{"compound": "orthorhombic In5GaAs3Sb3", "space_group": "Pmm2", "system": "+0.75% equibiaxial strain in (100)", "method": "r2SCAN", "mean atomic volume [Å^3/atom]": 31}